Calculated properties

According to transition-state theory on rev-vdW-DF2//r2SCAN+rVV10 (no better than guessing on published processes), the initial uptake of MoO2Cl2 after the inhibitor (dimethylamino)trimethylsilane (100 Pa; a full layer wherever it stays) on bare Cu(111) vs. a-HfO<sub>2</sub> (6.7 OH/nm²) (precursor gas at 10 Pa) (remark: this method missed its lab check on sticking probabilities; first steps on ideal surfaces, not a film's selectivity; one patch of a glass that a learned potential made; the limits are for a further step that takes 1 s or no time; this approach missed its lab check on selectivity) has a lower bound on the base-10 logarithm of the uptake rate on Cu(111) relative to HfO<sub>2</sub> at 250 °C of -1.0 and an upper bound on log10 of the uptake-rate ratio, Cu(111) to HfO<sub>2</sub>, at 250 °C of 5.0.